Q: What does RPBE give for Nb self-diffusion along the Σ5 (310)[001] symmetric tilt grain boundary in bcc Nb (remark: the same calculation in r2SCAN missed its lab check)?
A: The Nb vacancy formation energy is 1.41 eV and the E_f(Nb_i) is 0.23 eV.